Calculated properties

formula & space group & case & functional & energy relative to the unstrained cell [meV/atom] & mean in-plane stress, positive in tension [GPa] \\
\hline
In$_{2}$GaSb$_{3}$ & Cc, monoclinic & (010) plane strained biaxially by -0.5% & PBE & 0.411 & -0.380 \\